Calculated properties

V2CrRh9 [P4/mmm]
functional: MACE-MPA-0 (machine-learned potential)
remark: without LO-TO splitting
highest-frequency Γ mode without LO–TO splitting: 217 cm^-1

calcium indium sulfide (CaIn2S4) [R3m]
functional: PET-OMAD-S+D3(BJ) (machine-learned potential)
remark: without LO-TO splitting
highest-frequency Γ mode without LO–TO splitting: 348 cm^-1

Ti2PtPdGa2 [P-6m2]
functional: SevenNet-l3i5 (machine-learned potential)
remark: without LO-TO splitting
highest-frequency Γ mode without LO–TO splitting: 223 cm^-1

Fe2InSi [P4/mmm]
functional: MACE-MPA-0 (machine-learned potential)
remark: without LO-TO splitting
highest-frequency Γ mode without LO–TO splitting: 285 cm^-1